Simulation summary

Sc₃FeSn (Pm3̄m) by vdW-DF3-opt1 -> near-Fermi-level density of states (DOS, window half-width ≈ 0.2 eV) 0.730 states/eV per atom
YGa (Cmcm), under uniaxial strain of -1% in the [100] direction by BEEF-vdW -> near-Fermi-level density of states (DOS, window half-width ≈ 0.2 eV) 0.871 states/eV per atom, mean Fermi speed 2.921 10⁵ m/s